1. bare α-Al2O3(0001), P atom (bonded to 3 H, and to Al of the surface) of intact adsorbed PH3, coverage 0.73 per nm²: r²SCAN ΔSCF on r²SCAN+rVV10 geometries (remark: its lab check passed, but had no case like this) P 2p3/2 core-electron binding energy (CEBE) from the adsorbate-free substrate's vacuum level on a scale anchored to one measured line 137.76 eV
2. InP(100)-(2×2), ending in P dimers with one H each, surface P atom (bonded to H, P and 2 In; 0.4 Å below the surface's top heavy atom; one of 4 alike): r²SCAN ΔSCF on r²SCAN+rVV10 geometries (remark: its lab check passed, but had no case like this) phosphorus 2p3/2 ionisation energy referred to the vacuum level and calibrated against one measured line 134.31 eV, binding energy offset of the phosphorus 2p3/2 photoemission peak from the substrate's own peak 1.15 eV, P 2p3/2 initial-state shift vs. the substrate line 0.68 eV, final-state (screening) contribution to the P 2p3/2 binding energy shift from the substrate line 0.47 eV